Computed values

We ran scalar-relativistic r2SCAN on an isolated pair of neutral C and Sb atoms (lowest electronic state found, spin-unrestricted) and found that its net number of unpaired electrons at 1.1 Å is 1, its net number of unpaired electrons at 1.2 Å is 1, its net number of unpaired electrons at 1.3 Å is 1, its net number of unpaired electrons at 1.4 Å is 1, its net number of unpaired electrons at 1.5 Å is 1 and its net number of unpaired electrons at 1.6 Å is 1. When an isolated pair of neutral K and Ba atoms (lowest electronic state found, spin-unrestricted) is calculated with scalar-relativistic PBE0 (remark: unlike r2SCAN's), the net number of unpaired electrons at 0.3 Å is 3 and the net number of unpaired electrons at 1.4 Å is 1. We ran scalar-relativistic r2SCAN on a single gas-phase pair of neutral Ru and Hg atoms (lowest electronic state found, unrestricted calculation) and found that its net number of unpaired electrons at 0.9 Å is 2, its net number of unpaired electrons at 1 Å is 2, its net number of unpaired electrons at 1.1 Å is 2, its net number of unpaired electrons at 1.2 Å is 2, its net number of unpaired electrons at 1.4 Å is 2 and its net number of unpaired electrons at 1.5 Å is 2. We ran scalar-relativistic r2SCAN on a single gas-phase pair of neutral Co and Mo atoms (lowest electronic state found, unrestricted calculation) and found that its net number of unpaired electrons at 1.2 Å is 3, its net number of unpaired electrons at 1.3 Å is 3, its net number of unpaired electrons at 1.4 Å is 3, its net number of unpaired electrons at 1.5 Å is 3, its net number of unpaired electrons at 1.6 Å is 3 and its net number of unpaired electrons at 1.8 Å is 3. We ran scalar-relativistic r2SCAN on an isolated pair of neutral N and W atoms (lowest electronic state found, spin-unrestricted) and found that its net number of unpaired electrons at 0.5 Å is 1, its net number of unpaired electrons at 0.6 Å is 1, its net number of unpaired electrons at 0.7 Å is 1, its net number of unpaired electrons at 0.8 Å is 1, its net number of unpaired electrons at 0.9 Å is 3 and its net number of unpaired electrons at 1 Å is 3. We ran scalar-relativistic r2SCAN on a single gas-phase pair of neutral N and Rb atoms (lowest electronic state found, unrestricted calculation) and found that its net number of unpaired electrons at 2 Å is 2 and its net number of unpaired electrons at 2.2 Å is 2. When a single gas-phase pair of neutral Na and Si atoms (lowest electronic state found, unrestricted calculation) is calculated with scalar-relativistic r2SCAN, the net number of unpaired electrons at 0.1 Å is 1, the net number of unpaired electrons at 0.125 Å is 1, the net number of unpaired electrons at 0.15 Å is 1, the net number of unpaired electrons at 0.2 Å is 1, the net number of unpaired electrons at 0.25 Å is 1 and the net number of unpaired electrons at 0.3 Å is 1. When an isolated pair of neutral C and Os atoms (lowest electronic state found, spin-unrestricted) is calculated with scalar-relativistic ωB97M-V (remark: unlike r2SCAN's), the net number of unpaired electrons at 1.1 Å is 0.00.